Computed values

formula & space group & case & theory & average displacement of first-nearest-neighbor atoms away from the defect site [Å] & maximum host-atom displacement Δr_max [Å] \\
\hline
TaNbC & P3m1 & neutral vacant niobium site, 27-atom host supercell & PBE & 0.082 & 0.082 \\
In5Al2As7 & Cm & neutral As vacancy (site 2 of 7), 42-atom cell & PBE & -0.239 & 0.409 \\